Computed values

In4GaAl2As7 (space group Cm), neutral As vacancy (site 4 of 7), 42-atom cell by DFT-LDA (remark: doubtful) -> net spin moment of the cell 0.001 μB, largest spin moment on one atom 0.000 μB
LaNiCuSi2 (space group P4/nmm), (100) surface, 6.1 Å film by GGA-PBEsol -> surface energy 1.63 J/m²
HgZn₃SeTe₃ (space group P3m1, #156), Sb-for-Te substitution (next to 1 Hg and 3 Zn), 1 out of 12 by PET-MAD-S 1.6+D3(BJ) (machine-learned potential) -> substitution energy 1.16 eV
wurtz-stannite Ag₂CdSiS₄, Pt-for-Cd substitution, 1 out of 4 by r²SCAN -> substitution energy 2.55 eV